Computed values

Formula & Symmetry & Functional & Remark & Energy of mixing from Ca3WO6 and Pb3WO6 in the C2/m structure [meV/atom] \\
\hline
WPbCa2O6 & C2/m, #12 & r2SCAN meta-GGA & doubtful: the cell and its end members may not have kept one structure & 62.91 \\